We ran r2SCAN meta-GGA on the point defect Ta_i in tetragonal ZrO2 (remark: this charge state isn't settled) and found that its Bader charge of the Ta atom (defect charge +5) is 2.84 e, its Bader charge of the Ta atom (defect charge +3) is 2.27 e and its Bader charge of the Ta atom (defect charge +1) is 1.66 e.